Computed values

Mn1 Rh2 Zn1 [Fm$\bar{3}$m, cubic]
functional: r2SCAN
crystallographic density D$_x$: 10.01 g/cc
energy above the convex hull of competing phases: -34 meV/atom
cohesive energy: 4.36 eV atom⁻¹
density of states at the Fermi level: 0.60 per eV per atom